Simulation summary

formula	case	theory	remark	BE(Ga 2p3/2) relative to E<sub>vac</sub> of the surface prior to adsorption (single-line experimental calibration) [eV]
clean GaN(10-10) slab	surface Ga atom (bonded to 3 N, and to N of the adsorbate; 0.1 Å below the adsorbate-free surface's top heavy atom; one of 2 alike) beside intact adsorbed N2H4, coverage = 1.01/nm2	PBEsol ΔSCF on r2SCAN+rVV10 geometries	its lab check passed, but had no case like this; its calibration, in a metal, may not carry over	1121.87